Simulation summary

compound & symmetry & theory & K$_{0}$ [GPa] \\
\hline
SrB$_{6}$ & Pm-3m, #221 & optB88-vdW & 148 \\
InBi$_{4}$Se$_{7}$ & P-3m1, #164 & GFN1-xTB (tight binding) & 45 \\
CsBe$_{2}$I$_{5}$ & C2, #5 & PET-OMat-S (machine-learned potential) & 7 \\
ZrV$_{2}$C & Cmcm, #63 & MACE-MPA-0 (machine-learned potential) & 188 \\